Simulation summary

- C₃Ti₂Zr₂ (C2/m, #12): r2SCAN unit-cell parameter a 10.86 Å, b-axis lattice constant 3.256 Å, cell parameter along the c axis 5.477 Å, density 5.563 g/cc, nearest-neighbor distance averaged over all atoms 2.175 Å, interaxial angle β in the conventional cell 104.4 deg
- SnAs, (10-10) film, about 10 Å thick: PBEsol (remark: doubtful) density of states within about 0.2 eV of the Fermi energy 0.453 states/eV per atom
- GaIn₄Mg₂ (P1, #1), Sn_In center (site 8 of 8), sublattice concentration 1/16: r2SCAN density of states within about 0.4 eV of the Fermi energy 0.381 states/eV per atom
- AuTa₅ (Cmmm, #65): SevenNet-l3i5 (machine-learned potential) bulk elastic modulus 194 GPa
- SSb₂Te₂, 2D form: BLYP (remark: doubtful) CBM depth below vacuum 4.3 eV
- KIO₂F₂ (potassium difluoroiodate) (Pca2₁, #29), Ge_I center, sublattice concentration 1/4: ωB97X (remark: doubtful) calculated max. energy gap near EF 6.681 eV
- Ca₂CsH₆Rb (Fm3̄m, #225): PBEsol bulk elastic modulus 26 GPa
- AuCuIn₂Te₄ (I4̄, #82), Cd_In center (site 1 of 2), dopant: Cd, 10%: PBEsol calculated HOMO-LUMO energy gap ΔEHL 0.000 eV